DFT results

- AlH(CH<sub>3</sub>) adsorbate on Al/Cu-terminated θ-phase CuAl<sub>2</sub>(101): rev-vdW-DF2 shortest bond from adsorbate Al to surface Cu 2.39 Å, shortest bond from adsorbate Al to surface Al 2.80 Å, shortest bond from adsorbate H to surface Al 1.79 Å, Al-C bond length within the adsorbate 1.96 Å, C-H bond length within the adsorbate 1.10 Å, Al-H bond length within the adsorbate 1.72 Å
- Al(acac)Cl adsorbed on Al/Cu-terminated η2-CuAl(001) (axes b < c < a), acac: acetylacetonate: rev-vdW-DF2 shortest bond from adsorbate Al to surface Cu 2.37 Å, shortest bond from adsorbate Al to surface Al 2.84 Å, shortest bond from adsorbate O to surface Al 1.88 Å, shortest bond from adsorbate C to surface Al 2.11 Å, longest C-C bond length within the adsorbate 1.52 Å, longest Al-O bond length within the adsorbate 1.86 Å